At the r2SCAN level, LiCaCu2N2 (space group #115) (remark: the magnetic order is undecided) shows a net spin moment of 0.17 Bohr magnetons per atom.

According to r2SCAN, Ge3As2Te3 (space group #160) has a ρ of 5.82 g/cc, a ΔE vs. competing phases of 68 meV atom⁻¹, a cohesive energy of 3.01 eV per atom and a density of states at the Fermi level of 0.04 per eV per atom.